Simulation summary

Crystal	System	Method	Remark	O 1s XPS binding energy shift (initial-state approximation) referenced to the mean of all O sites in the defect-free film [eV]	Initial-state contribution to the O 1s binding energy shift, referenced to the same atom with no defect present [eV]
amorphous Ga-Zn-O with Ga:Zn = 1:1	O atom (bonded to 2 Ga and 1 Zn; 3.68 Å from the defect) at an O vacancy holding two H (charge 0; as two H on metals; the missing O was bonded to 2 Ga and 1 Zn; nearest metals Ga at 1.7 Å, Ga at 2.9 Å, Ga at 3.1 Å, Zn at 3.6 Å and Ga at 3.7 Å)	r²SCAN	not checked against measurements; a learned potential made the glass; includes a lasting rearrangement of the glass; with the core hole its sign may differ	0.29	0.19